First-principles data

- antimony cluster of 4 atoms on Ru(0001) precovered with a complete H layer in fcc threefold hollows, lowest form found, unreacted with the surface: RPBE (remark: the same calculation in r2SCAN+rVV10 missed its lab check; includes the adatoms' reaction with the surface's H) −E_form per atom of the adsorbed cluster, relative to isolated adatoms (positive = stable) -0.14 eV, energy cost of splitting off one atom as an isolated adatom -0.33 eV
- cubic SiC in #216, in biaxial tension in (100), equal strains in the plane, free along its normal: DFT-r2SCAN ΔV/V0 at 0.8% biaxial strain 1.1 %, ΔV/V0 at 2% biaxial strain 2.7 %, ΔV/V0 at 4% biaxial strain 5.2 %, ΔV/V0 at 6% biaxial strain 7.7 %, ΔV/V0 at 8% biaxial strain 10.1 %, ΔV/V0 at 10% biaxial strain 12.4 %
- GaN, Li atom occupying a Ga lattice site neighboring a Sn atom occupying a Ga lattice site (LiGa–SnGa), charge 0, spin 1/2, about C1 symmetry, nucleus: Ga with 4 N at 1.93 to 1.95 Å, 1.94 Å from the atom with the most spin: PBEsol on HSE06 geometries (remark: the isotropic part lacks core polarization) gallium-69 contact hyperfine constant -73.2 MHz, ⁶⁹Ga anisotropic hyperfine parameter b (A∥ = a + 2b) -1.65 MHz
- chlorine-terminated Si0.5Ge0.5 (100) in the 2×1 reconstruction with singly capped dimer atoms, one impact of a neutral 35 eV Ar atom, incident along the normal, aimed at a point 0.1 Å from the highest Si atom, on a line that passes 0.64 Å from Cl 1.9 Å above the top and 0.10 Å from Si at the top, slab at 0 K, depths below the host's highest atom, negative above it: r2SCAN molecular dynamics (remark: one trajectory, not a mean) E_kin of the slab at 1 fs 0.00 eV, E_kin of the slab at 6 fs 0.00 eV, E_kin of the slab at 11 fs 0.01 eV, E_kin of the slab at 16.2 fs 0.40 eV, E_kin of the slab at 22.6 fs 7.69 eV, E_kin of the slab at 24.4 fs 11.67 eV
- Sc(cyclo[C(CH2)CHCHCHCH])(MeCp)2 adsorbed on Sc/Si-terminated ScSi(010) (axes c < a < b): rev-vdW-DF2 (remark: an adsorbate's ring lies on the surface, and has nearly left its metal) q_Bader(ads) -1.21 e, adsorption-induced work function shift Δφ for a surface area of 1.6 nm² per adsorbate -0.07 eV, ω_max of the adsorbate (harmonic) 3155 1/cm
- (111) surface of germanium with every outermost atom terminated by a single hydrogen atom, etch step (*Ge)SiHCl2 → *GeH + SiCl2(g) (SiCl2 leaving), 1.25 nm² cell: r2SCAN+rVV10 (remark: its k-points omit Γ, so the gap may be too wide) bottom of the slab's unoccupied states relative to vacuum at the end of the step, with any evolved gas removed -3.20 eV
- gaseous StBu, name: tert-butanethiyl radical: binary-encounter-Bethe (BEB) theory on G0W0 levels//ωB97X-D3(BJ) (remark: not checked against measurements) energy of the electron-impact ionisation cross-section maximum 69 eV
- V_O–2F complex near the a-SiO2/a-InGaZnO4 interface in model 2, 2.3 Å into the amorphous InGaZnO4 from interface 1: DFT-r2SCAN (remark: one site in one model; the defect moves or rebonds away from this site; an unsure charge correction; a lower structure may be missing; not checked against measurements) binding energy relative to 2 separated F interstitials 7.0 Å deep in amorphous InGaZnO4 (positive for binding), with the Fermi level at the a-InGaZnO4 VBM 1.79 eV
- AlAs, O atom occupying an As lattice site neighboring a missing Al atom (OAs–VAl), charge 0, C3v symmetry, local vibrational mode: the 4th highest of 5, in a phonon gap: DFT-r2SCAN (remark: its lab check passed, but had no case like this; the ground state's spin is unsure) Δω_harm (¹⁶O → ¹⁸O at the defect O) -8.6 1/cm
- reaction Cu(dmap)2* + H* → Cu(dmap)* + Hdmap* on Al-terminated θ-CuAl2(001) precovered with 16.4 H per nm², 1.83 nm² cell, Hdmap: 1-dimethylamino-2-propanol, dmap: 1-dimethylamino-2-propoxide: optB88-vdW//rev-vdW-DF2 (remark: the same calculation in rev-vdW-DF2 missed its lab check on clean surfaces' barriers; the surface itself rearranges; a bond is so stretched that an adsorbate may be little more than its pieces; the layer rearranges into a higher form than its reference, and a lower one may exist; an adsorbed state may be short-lived; it may split as it lands; the barrier may be far too high, as the path may not begin at the reactant's lowest pose; may include a further rebuilding of the surface) barrier height from the separately adsorbed reactants 3.55 eV
- In-Ga-Zn oxide (amorphous, 2:1:3 metal atomic ratio), O atom (of a hydroxyl; neighbours Zn at 2.01 Å (which has 4 O), Zn at 2.05 Å (4 O), In at 2.42 Å (5 O); H at 0.997 Å; 1.0 Å from the defect) at an O vacancy holding two H (charge +2; as one H on metal and a hydroxyl; the missing O was bonded to 2 In and 2 Zn; nearest metals In at 2.1 Å, In at 2.2 Å, Zn at 2.6 Å, Zn at 3.1 Å and Zn at 3.2 Å): r2SCAN ΔSCF (remark: a learned potential made the glass; without the cell's charged background, about 0.2 eV higher per unit of positive charge) ΔBE(O 1s) relative to the O mean in the defect-free film 1.67 eV
- AlN, Zr atom occupying an Al lattice site neighboring interstitial H (Zr_Al–H_i), charge -1, spin 1/2, about Cs symmetry, nucleus: N with 3 Al at 1.81 to 1.90 Å and 1 Zr at 2.09 Å, 2.09 Å from the atom with the most spin, mean of 2 alike: DFT-HSE06 isotropic hyperfine parameter A_iso of ¹⁴N 2.93 MHz, dipolar hyperfine coupling T of ¹⁴N (A∥ = A_iso + 2T) 1.65 MHz, ¹⁴N nuclear quadrupole coupling constant -0.87 MHz, η_EFG 0.83, spin density integrated over the atom's Voronoi cell 0.044 electrons, PAW-sphere s spin population of the atom 0.001 electrons
- gaseous GeCl3(hfac), name: trichloro(hexafluoroacetylacetonato)germane: G0W0@ωB97X-D3(BJ)//ωB97X-D3(BJ) BE of occupied level 7 (levels counted from the highest, degeneracies grouped) 13.0 eV, BE of occupied level 8 (levels counted from the highest, degeneracies grouped) 13.3 eV, BE of occupied level 9 (levels counted from the highest, degeneracies grouped) 14.6 eV, BE of occupied level 10 (levels counted from the highest, degeneracies grouped) 15.3 eV, BE of occupied level 11 (levels counted from the highest, degeneracies grouped) 15.4 eV, BE of occupied level 12 (levels counted from the highest, degeneracies grouped) 15.6 eV
- bare monoclinic HfO2(001), reacted iPrOH (split into C3H7O (on Hf) and H (on O)), coverage 0.95 per nm²: r2SCAN on r2SCAN+rVV10 geometries (remark: the surface is metastable, as it has a lower form; other products may be lower) vacuum level (VL) shift due to the adsorbate, referenced to the adsorbate-free surface -0.37 eV
- interstitial H in amorphous Sn-Zn oxide (Sn:Zn = 1:1), 155-atom sample no. 2, Fermi level at the conduction band minimum, against ½H2: HSE06 (relaxed in HSE06) (remark: a learned potential made the glass; not checked against measurements; includes a lasting rearrangement of the glass) most-stable-site formation energy (charge -1, OH plus two adjacent trapped electrons) -0.23 eV
- bilayer of WSiGeN4 (N-Ge-N-W-N-Si-N from the bottom) on WSiGeN4 (N-Si-N-W-N-Ge-N from the bottom) midway between AbBcBbA BcCaCcB and AbBcBbA CaAbAaC stacking, sites lettered from the bottom, anions in capitals: optB86b-vdW (remark: not checked against measurements) ΔE relative to AbBcBbA BcCaCcB stacking 12.96 meV per unit cell, d_int (distance between the layers' facing atomic planes) 2.971 angstrom
- the aqueous oxidation of the Ge-Si bond of GeH(SiH3)(OH)-SiH3 (a cluster model of SiGe) by H2O2 with HCl, 3 further explicit waters, etchant at 1 mol/L, its parts already together, multistep oxidation: ωB97M-V/SMD//B3LYP-D4 (remark: this method missed its lab check; ωB97M-V's barriers for Ge and SiGe are far above those from measured etch rates) overall free-energy barrier ΔG‡ (25 °C, largest climb from the reactants or any earlier minimum) 88.6 kJ/mol, log10 of the Eyring rate constant per bond (s⁻¹) at 25 °C and 1 M preassociated etchant -2.7
- MFM capacitor at V = 0 (film: Pca21 Hf0.5Zr0.5O2 (001), both electrodes: TaN (111) with Ta termination), 10 cation planes thick, ordered alloy, rock-salt TaN strained to fit the film, abrupt single-domain model, polarization counted from cubic fluorite: RPBE on r2SCAN+rVV10 geometries (remark: the same calculation in r2SCAN+rVV10 missed its lab check; an electrode reconstructed; includes any change in the interface's bonding) change in the interfacial barrier EC − EF on ferroelectric switching (P away from minus toward the electrode) -0.74 eV
- amorphous ternary oxide containing indium and zinc in a mole ratio of 1 to 3, O atom (bonded to 2 In and 2 Zn; 2.45 Å from the defect) at an O vacancy with one H 4.1 Å away (charge -1; as H on metal; the missing O was bonded to 1 In and 3 Zn; the metals nearest to the vacant site are In at 1.4 Å, Zn at 1.8 Å, Zn at 2.1 Å, Zn at 2.7 Å and Zn at 3.3 Å): DFT-r2SCAN (remark: not checked against measurements; a learned potential made the glass; it may ionize in a larger cell; metals trap two of the electrons, and in HSE06 such forms are almost never as stable as charge +1; without the cell's charged background, about 0.2 eV higher per unit of positive charge; with the core hole its sign may differ) initial-state O 1s core-level binding energy shift relative to the O average in the defect-free film -0.03 eV, defect-induced initial-state shift in the O 1s binding energy of the same atom -0.40 eV
- trigonal Ni2Al3 in #164, freestanding nanowire (growth direction [10-10], diameter 0.61 nm), 15 atoms per repeat, as Al9Ni6: DFT-r2SCAN average change in bond distances from the unrelaxed bulk cut to the optimized geometry -2.1 %, maximum transverse internuclear separation d_max in the wire 4.9 angstrom
- β-Si3N4 (0001) covered by 6.0 F and 6.0 NH per square nanometre, reacted Zr(NMe2)4 (split into C6H18FN3Zr (with F from the slab, with no bond to the surface) and C2H6N (on Si)), coverage 0.67 per nm²: r2SCAN on r2SCAN+rVV10 geometries (remark: other products may be lower) vacuum level (VL) shift due to the adsorbate, referenced to the adsorbate-free surface -0.80 eV
- AlCl3* dissociation into AlCl2* and Cl* on Al-terminated Al3Ta(110) with 5.7 preadsorbed I atoms per nm², 1.4 nm² cell: rev-vdW-DF2 (remark: this method missed its lab check on clean surfaces' barriers; any barrier to entering the layer is left out) transition-state energy relative to the gas-phase reactant -0.54 eV
- In-Ga-Zn oxide (amorphous, 2:3:1 metal atomic ratio), metal atom (of those within 4 Å) whose 1s level changes most at an O vacancy (charge +2): r2SCAN ΔSCF (remark: not checked against measurements; a learned potential made the glass; some sites include a lasting rearrangement of the glass) site-to-site variation (1σ) in the Ga 2p core-level shift across the 18 sites where the atom in question is Ga 0.37 eV, site-to-site variation (1σ) in the In 3d core-level shift across the 14 sites where the atom in question is In 0.35 eV, site-to-site variation (1σ) in the Zn 2p core-level shift across the 4 sites where the atom in question is Zn 0.41 eV
- non-crystalline SiO2 carrying 4.1 OH per nm² of surface, C atom (in CH4Si; bonded to 3 H and Si) of the adsorbed product of the step O-H* + O-SiH2Me* → (O)2SiHMe* + H2 (earlier: SiH3Me binds at O-H and loses H as H2), coverage 0.69 per nm²: PBEsol ΔSCF on r2SCAN+rVV10 geometries (remark: not checked against measurements; one small patch, and a learned potential made the glass; the surface is metastable, as it has a lower form; the product may have lower forms) core-level C 1s binding-energy shift (relative to C bonded to 3 H and Si in gaseous SiH3Me) -0.15 eV